First-principles data

| crystal | symmetry | theory | average volume per atom [A^3/atom] |
|---|---|---|---|
| CoPd5Cu6Sn4 | Fmmm | DFT (r2SCAN) | 14.9 |
| Cs2CdGeTe4 | I-42m, tetragonal | r2SCAN+D3(BJ) | 38.1 |